Calculated properties

compound	space group	system	functional	remark	result
(001) C11b WSi2 surface	-	t_film = 7.8 Å	PBEsol	-	mean distance to the nearest neighbour 2.552 Å; distance between the film's outermost nuclei 6.367 Å; shortest distance between two atoms 2.550 Å
ordered Cd0.5Zn0.5Te	-	thin (11-20)-oriented layer, parent-cubic {110} orientation, thickness of about 9 Å, with replacement of the outermost tellurium by sulfur	PBEsol	-	mean distance to the nearest neighbour 2.508 Å; height between the outermost atoms 6.708 Å; distance from a replaced site to the nearest atom of the rest of the film 2.279 Å
(11-20) CuPt-type GaAs0.5Sb0.5 surface	-	t_film = 4.2 Å	PBEsol	-	mean distance to the nearest neighbour 2.458 Å; distance between the film's outermost nuclei 2.893 Å; shortest distance between two atoms 2.402 Å
(110) Cs3CoF6 surface	Fm-3m	t_film = 10.2 Å	PBE	not the ground state; doubtful: the cells may differ in a second way, such as a distortion that only some of them made, so their differences needn't come from the stated change	mean distance to the nearest neighbour 2.251 Å; shortest distance between two atoms 1.881 Å
(0001) D019 Ti3Sn surface	-	t_film = 4.7 Å	PBEsol	-	mean distance to the nearest neighbour 2.727 Å; distance between the film's outermost nuclei 2.968 Å; shortest distance between two atoms 2.650 Å
(11-20) LaHg2 surface	P6/mmm	t_film = 5.0 Å	PBEsol	doubtful	mean distance to the nearest neighbour 3.137 Å; shortest distance between two atoms 3.077 Å
(001) MgO surface	-	t_film = 12.6 Å	PBEsol	-	mean distance to the nearest neighbour 2.102 Å; distance between the film's outermost nuclei 10.59 Å; shortest distance between two atoms 2.090 Å
Bi3Se4	R-3m	sheet, 2 layers	PBE+D3(BJ)	-	mean distance to the nearest neighbour 2.906 Å; height between the outermost atoms 22.48 Å; mean spacing of the layers 12.47 Å
(10-10) wurtzite ZnTe surface	P63mc	t_film = 11.1 Å	PBEsol	-	mean distance to the nearest neighbour 2.576 Å; distance between the film's outermost nuclei 9.100 Å; shortest distance between two atoms 2.512 Å
(110) NbP surface	I41md	t_film = 14.2 Å	PBE	-	mean distance to the nearest neighbour 2.500 Å; distance between the film's outermost nuclei 13.12 Å; shortest distance between two atoms 2.389 Å
HgZn2Se3	Imm2	(100) surface, 6.1 Å film	PBEsol	-	mean distance to the nearest neighbour 2.433 Å; distance between the film's outermost nuclei 4.632 Å; shortest distance between two atoms 2.379 Å
ZnS	-	(10-10) film, about 10 Å thick, with Te for the outermost S	PBEsol	-	mean distance to the nearest neighbour 2.338 Å; height between the outermost atoms 9.015 Å; distance from a replaced site to the nearest atom of the rest of the film 2.485 Å
HfWVC3	P3m1	(11-20) surface, 9.4 Å film	PBE	-	mean distance to the nearest neighbour 2.042 Å; distance between the film's outermost nuclei 8.050 Å; shortest distance between two atoms 1.843 Å
PtPdGe2	Pmn21	(010) surface, 17.4 Å film	PBE	-	mean distance to the nearest neighbour 2.515 Å; distance between the film's outermost nuclei 16.58 Å; shortest distance between two atoms 2.491 Å
PtPdSi2	Pmn21	(100) surface, 5.3 Å film	PBEsol	-	mean distance to the nearest neighbour 2.383 Å; distance between the film's outermost nuclei 3.378 Å; shortest distance between two atoms 2.362 Å
(100) Li3PSe4 surface	I-42m	t_film = 14.9 Å	PBE	-	mean distance to the nearest neighbour 2.340 Å; distance between the film's outermost nuclei 14.37 Å; shortest distance between two atoms 2.204 Å